{"compound": "imiterite (Ag2HgS2)", "space_group": "P21/c", "system": "(010) surface, 11.8 Å film", "method": "HSEsol", "electron affinity [eV]": 4.44}
{"compound": "tetragonal Mg2Sc2Ir4B", "space_group": "#139", "system": "(101) slab, film thickness 14.0 Å", "method": "GAM", "remark": "doubtful: it includes the strain energy of another functional's geometry", "specific surface energy [J/m²]": 1.60}